compound; space group; system; functional; result
Ca4AsSbO; I4mm; -; PBEsol; lowest q = 0 optical phonon frequency ν_opt (minus sign if imaginary) 87.83 cm⁻¹
LaRh2P2; I4/mmm; -; HSEsol; lowest q = 0 optical phonon frequency ν_opt (minus sign if imaginary) 105.6 cm⁻¹
Ga2AlSb3; I-4m2; +2.4% strain applied along the [100] axis; PBEsol; "lowest q = 0 optical phonon frequency ν_opt (minus sign if imaginary) 49.52 cm⁻¹; direction-averaged lattice contribution to the thermal conductivity at 300 K 29.22 W/(m K); κ_ph(300 K) perpendicular to the c axis 30.58 W/(m K); κ_l,avg (300 K, no isotope scattering) 29.81 W/(m K)"
Ge3Se4O2; P1; (010) biaxial strain, ε = -2.4%; PBEsol; "lowest q = 0 optical phonon frequency ν_opt (minus sign if imaginary) 36.46 cm⁻¹; mean clamped-ion dielectric constant 8.213; direction-averaged n(0) 2.866"
brookite TiO2; -; under +2.25% shear between [100] and [001]; PBEsol; lowest q = 0 optical phonon frequency ν_opt (minus sign if imaginary) 118.9 cm⁻¹
MgZn3Se3Te; Amm2; +3% biaxial strain in the (001) plane; r2SCAN; "lowest q = 0 optical phonon frequency ν_opt (minus sign if imaginary) 50.88 cm⁻¹; mean clamped-ion dielectric constant 6.210; direction-averaged n(0) 2.492"
Ca2Ag6AlGa3; P-6m2; -; PET-OMat-S (machine-learned potential); lowest q = 0 optical phonon frequency ν_opt (minus sign if imaginary) 44.74 cm⁻¹
TiCoSi; P-62m; -; PBEsol; lowest q = 0 optical phonon frequency ν_opt (minus sign if imaginary) 98.15 cm⁻¹
RbSnAs; P3m1; -; LDA; lowest q = 0 optical phonon frequency ν_opt (minus sign if imaginary) 73.86 cm⁻¹
Ca4PTe2Cl; I4/mmm; -; PET-OMAD-S (machine-learned potential); lowest q = 0 optical phonon frequency ν_opt (minus sign if imaginary) 47.35 cm⁻¹
WRu2Zn; Fm-3m; at 5 GPa; PBEsol; lowest q = 0 optical phonon frequency ν_opt (minus sign if imaginary) 145.4 cm⁻¹
HfAuSn; F-43m; -; PBEsol; lowest q = 0 optical phonon frequency ν_opt (minus sign if imaginary) 124.7 cm⁻¹
KNa2CaH5; Immm; -; r2SCAN; "lowest q = 0 optical phonon frequency ν_opt (minus sign if imaginary) -123.8 cm⁻¹; mean clamped-ion dielectric constant 2.814; direction-averaged n(0) 1.678"
Sr2PdCu; R3m; -1% biaxial strain in the (11-20) plane; PBEsol; lowest q = 0 optical phonon frequency ν_opt (minus sign if imaginary) 74.95 cm⁻¹
Rb2SeF6; Fm-3m; -; PBEsol; lowest q = 0 optical phonon frequency ν_opt (minus sign if imaginary) 45.66 cm⁻¹
AgF; P63/mmc; -; PBEsol; lowest q = 0 optical phonon frequency ν_opt (minus sign if imaginary) 49.84 cm⁻¹